{"compound": "HfNiSi2", "space_group": "P4/nmm", "system": "Fe substituting for Ni, 1 in 8", "method": "DFT-PBEsol", "density of states within about 0.4 eV of the Fermi energy [states/eV per atom]": 0.569}
{"compound": "MnFe5GeGa", "space_group": "Amm2", "method": "DFT (r2SCAN)", "density of states within about 0.4 eV of the Fermi energy [states/eV per atom]": 0.593, "spin polarization near the Fermi level [%]": -30.53, "largest on-site spin moment [μB]": 2.812}
{"compound": "Rh2AgZn3", "space_group": "Cmmm", "system": "neutral Zn vacancy (14-fold site), 24-atom cell", "method": "vdW-DF3-opt1", "density of states within about 0.4 eV of the Fermi energy [states/eV per atom]": 0.360}
{"compound": "Ta3WN4", "space_group": "C2", "method": "TM", "density of states within about 0.4 eV of the Fermi energy [states/eV per atom]": 0.339}
{"compound": "Y3HfNi8", "space_group": "R3m", "method": "hybrid DFT (HSE06)", "density of states within about 0.4 eV of the Fermi energy [states/eV per atom]": 0.445}
{"compound": "Ta5CdS12", "space_group": "P3, no. 143", "system": "two solute atoms far from each other", "method": "HISS", "density of states within about 0.4 eV of the Fermi energy [states/eV per atom]": 0.260}
{"compound": "Ta2AlC MAX phase", "system": "lithium substituting for tantalum (LiTa), 1 in every 16 substituted", "method": "DFT (r2SCAN)", "density of states within about 0.4 eV of the Fermi energy [states/eV per atom]": 0.285}
{"compound": "SrPtGa3", "space_group": "I4mm, no. 107", "method": "DFT (r2SCAN)", "density of states within about 0.4 eV of the Fermi energy [states/eV per atom]": 0.397}